First-principles data

Calculations on Cd3 Mg3 Se1 Te5 (P3m1) ((101̄0) in-plane biaxial strain of +1.2%) with PET-MAD-S 1.6 (machine-learned potential) yield an atomic volume of 34 Å³ per atom.